Computed values

| crystal | space group | theory | volume per atom [A^3/atom] |
|---|---|---|---|
| Ca3SnBr8 | P3m1 | rev-vdW-DF2 | 32.7 |